Calculated properties

## [Mn(H₂O)₆]³⁺(aq) + C₃H₂O₄²⁻(aq) ⇌ [Mn(C₃H₂O₄)(H₂O)₄]⁺(aq) + 2 H₂O, ligand, in any protonation state: malonate
ωB97M-V/SMD//B3LYP-D4 with no outer waters results
remark: this method missed its lab check; the method's mean absolute error on like measurements is 9.3 log units
log10 of the binding constant at 25 °C: 33.3
standard Gibbs energy of reaction at 25 °C: -190.3 kJ/mol